* orthorhombic Mg₃ZnGa₄ (100) (No. 71), 4.5 Å thin film: PBEsol work function 3.55 eV